Computed values

Calculations on orthorhombic TlAgSnFCl$_{5}$ in Imm2, No. 44 with DFT-PBEsol (remark: doubtful: the cell and its end members may not have kept one structure) yield a ΔE$_{mix}$ vs. I4mm Tl$_{2}$SnFCl$_{5}$ and I4mm Ag$_{2}$SnFCl$_{5}$ of -3.493 meV/atom.